When the (110) surface of HfIrCoAl [F-43m] (6.5 Å film) is calculated with hybrid DFT (HSE06), the near-Fermi-level density of states (DOS, window half-width ≈ 0.2 eV) is 0.301 states/eV per atom, the degree of spin polarisation around EF is 3.28 % and the max. atomic spin moment ms is 1.692 μ_B. When the FeV11(0 0 1) surface [Immm, no. 71] (12.4 Å thin film) is calculated with HISS, the near-Fermi-level density of states (DOS, window half-width ≈ 0.2 eV) is 0.853 states/eV per atom. When the AgPdCa4(1 1 0) surface [P4/mcc, no. 124] (10.4 Å thin film) is calculated with DFT (LDA), the near-Fermi-level density of states (DOS, window half-width ≈ 0.2 eV) is 0.494 states/eV per atom. We ran r2SCAN+D3(BJ) on a sheet of VHf3Se6Te2 [Pm, no. 6] (2L) (remark: doubtful: the run may have ended in a false, metastable or unconverged electronic or spin state) and found that its near-Fermi-level density of states (DOS, window half-width ≈ 0.2 eV) is 0.290 states/eV per atom and its degree of spin polarisation around EF is 61.72 %.